Within PBEsol, Hf3Ga2 intermetallic [P4/mbm, no. 127] is found to have a heat of formation of -0.5 eV/atom. Sr3NiSb2O9 [P-3m1] was studied in r2SCAN, where its heat of formation equals -2.3 eV/atom. Within r²SCAN+SOC, Ag2ZnAlTe4 [Aem2] (remark: doubtful: it includes the strain energy of another functional's geometry) is found to have a heat of formation of -0.3 eV/atom. Within SevenNet-l3i5+D3(BJ) (machine-learned potential), Cu8SiGe3S12 [P1] is found to have a heat of formation of -0.4 eV/atom. Fe3Ni intermetallic [Immm, no. 71] was studied in revTPSS, where its heat of formation equals 0.0 eV/atom. Within PET-OMAD-S (machine-learned potential), ZrTaPt8 [Cmmm] is found to have a heat of formation of -0.4 eV/atom. Within MACE-MPA-0 (machine-learned potential), Fe3GaAl2 intermetallic [P4/mmm, no. 123] is found to have a heat of formation of -0.2 eV/atom. Pb3In2S3Te3 [R3m, no. 160] was studied in rVV10, where its heat of formation equals -0.4 eV/atom.